[optB88-vdW on rev-vdW-DF2 geometries] bare RuAl(110), ordered monolayer of the alkyne C10H18 (R-C≡CH → RCC* + ½ H2, R = octyl), 5.32 molecules per nm², 2 per cell (remark: this kind of calculation missed its lab check; r2SCAN+rVV10's magnetism here may be an artefact; such changes were mostly too negative; noisy by about 0.05 eV): change in work function after coating (Δφ) = -1.26 eV